DFT results

Formula, Symmetry, Theory, Stiffness matrix element C44 [GPa], Voigt-Reuss-Hill Poisson ratio ν_VRH, Polycrystalline longitudinal elastic wave velocity vl [km s⁻¹], Shear sound speed (polycrystalline) [km s⁻¹], Elastic-constant Debye temperature TD [K]
CrPt2Pd, P4/mmm, MACE-MPA-0 (machine-learned potential), 120.2, 0.307, 4.772, 2.516, 339.0
CuZn2AlSe4, I-42m, PET-OMat-S (machine-learned potential), 39.12, 0.293, 4.484, 2.427, 284.0